F/Cu(111) at a coverage of 4.6 atoms/nm², recoil ejection of Cu from the surface, Cu given momentum along the outward surface normal, 9 Cu-Cu and 1 Cu-F bonds to the rest of the surface, Δz = 1.45 Å below the highest atom, 0.66 nm² cell, 0 K by r2SCAN molecular dynamics (remark: not checked against measurements) => estimated asymptotic outward kinetic energy of Cu for an initial recoil energy of 5.876 eV 0.36 eV, estimated asymptotic outward kinetic energy of Cu for an initial recoil energy of 6.68 eV 1.22 eV